Calculated properties

Q: What does hybrid DFT (HSE06) give for Ti on Si's site next to a vacancy of Si in 4H-SiC in P63mc (4H polytype, charge -2, spin 1, on the hexagonal site of Si and the quasi-cubic site of Si, about Cs symmetry, nucleus: C with 3 Si at 1.84 Å, 3.33 Å from the atom with the most spin)?
A: The isotropic ¹³C hyperfine coupling a is 59.0 MHz, the axial ¹³C hyperfine coupling b (A∥ = a + 2b) is 23.3 MHz, the net spin on the atom (in its Voronoi cell) is 0.529 electrons, the net s spin on the atom (in its PAW sphere) is 0.025 electrons and the net p spin on the atom (in its PAW sphere) is 0.268 electrons.

Q: What does PBEsol on HSE06 geometries give for an Y-for-Si substitution in β-Si3N4 (charge +1, spin 1, about Cs symmetry, nucleus: Si with 4 N at 1.69 to 1.78 Å, 1.78 Å from the atom with the most spin)?
A: The net spin on the atom (in its Voronoi cell) is 0.002 electrons.

Task: estimate the ωB97M-V/SMD//B3LYP-D4 result for TS2 for Si–O bond cleavage in Si(OSiH3)F2-OSiH3 (SiO2 cluster model) by aqueous OH⁻ (3 further explicit waters, etchant at 1 mol/L, associative path; at this point: Si-O breaks).
Answer: Si-O Wiberg bond order (bond to the leaving group) 0.13, intrinsic atomic orbital charge on the central Si 2.01 e and intrinsic atomic orbital charge on the leaving O -1.04 e

Task: estimate the PBEsol ΔSCF on r2SCAN+rVV10 geometries result for an O atom (in C5HF6O2; bonded to C, and to Hf of the surface; one of 2 alike) of reacted hexafluoroacetylacetone (enol) (split into C5HF6O2 (on Hf) and H (on O)) on bare monoclinic HfO2(-111) (coverage 0.76 per nm²) (remark: its lab check passed, but had no case like this; other products may be lower; less sure, as electrons probably drifted into a level that the hole pulls down).
Answer: core-level O 1s binding energy (from the vacuum level of the adsorbate-free surface, calibrated to one measured line) 537.42 eV and core-level O 1s binding-energy shift (relative to the substrate's own line) 1.77 eV

Task: estimate the a mean-field microkinetic model on rev-vdW-DF2 (worse than guessing on published processes) result for thermal ALD of RuAl on Al-terminated RuAl(100) from RuCp2, then Al(CH3)3 (doses: 10 Pa for 2 s then 100 Pa for 10 s, with 5 s purges) (remark: this model missed its lab check; the model has no sink for the precursor's carbon, so any that stays limits growth; no growth of RuAl, with solid C favoured; that may be false, as this functional puts deposition too far uphill; not yet steady).
Answer: net Al growth per cycle (200 °C) 0.011 atoms/nm², net Ru growth per cycle (200 °C) 0.00 atoms/nm², net Al growth per cycle (300 °C) 0.058 atoms/nm² and net Ru growth per cycle (300 °C) 0.011 atoms/nm²

Q: What does DFT (r2SCAN) give for the Σ67 (337)[1-10] symmetric tilt grain boundary in diamond-cubic Ge (remark: a lower structure may exist; may depend on the cell's size)?
A: The radius of the largest interstitial hole, to the nearest nucleus is 2.90 Å.

Q: What does B2GP-PLYP-D3(BJ)//ωB97X-D3(BJ) give for the unimolecular decomposition of PbOCl2(g) to PbOCl(g) and Cl(g) (remark: not checked against measurements)?
A: The bond dissociation energy at 0 K is 1.65 eV.

Q: What does RPBE//rev-vdW-DF2 give for the dissociation of adsorbed CHC to adsorbed CH and C on the Ru(0001) surface with atomic oxygen preadsorbed at a coverage of 3.9 nm⁻² (1.02 nm² cell)?
A: The activation barrier from the adsorbed reactant is 1.23 eV, the reverse activation barrier from the separately adsorbed products is 0.93 eV and the energy of the transition state less that on the clean surface, both relative to the gas is 0.85 eV.

Q: What does transition-state theory on rev-vdW-DF2//r2SCAN+rVV10 give for MoCl5 adsorbed on a full inhibitor layer of diethyl sulfide (bound by Et2S → C2H5S* + C2H5*; 2.7 per nm²) on W (110), bare (1.48 nm² cell, gas at 10 Pa) (remark: not checked against measurements; the inhibitors move aside, over an unknown barrier; with estimated vibrations)?
A: The log10 of the equilibrium fractional coverage by the intact molecule, ignoring reactions (400 °C) is 0.0.

Task: estimate the r2SCAN-D4/SMD//B3LYP-D4 result for Si–Cl cleavage of SiH3-Cl by F⁻ (in water) (3 further explicit waters, etchant at 1 mol/L, associative path) (remark: this method missed its lab check; no saddle was found, so a constrained structure stands in for it; in ωB97M-V/SMD it lies below a neighboring minimum, so is no barrier from that side).
Answer: Gibbs energy of the first transition state relative to the separated reactants (Si-F forms, 25 °C) 27.3 kJ/mol

Q: What does DFT (r2SCAN) give for interstitial O diffusion in TiSi2 in Fddd, #70 (with a the shortest axis and c the longest, at the highest saddle for diffusion within the (010) plane, O next to 2 Si and 1 Ti) (remark: rough, from a coarse k-mesh)?
A: The relaxation volume is 10.2 Å³.

Q: What does hybrid DFT (HSE06) give for a W-for-Li substitution in ferroelectric TaLiO3 (remark: spin-orbit coupling matters here, and is left out; less sure for a partly filled d or f shell; the host's gap is unsure)?
A: The transition level above valence band (+4/+3) is 3.53 eV, the transition level below conduction band (+4/+3) is 1.96 eV, the transition level above valence band (+3/+2) is 3.80 eV, the transition level below conduction band (+3/+2) is 1.68 eV, the transition level above valence band (+2/+1) is 4.37 eV and the transition level below conduction band (+2/+1) is 1.11 eV.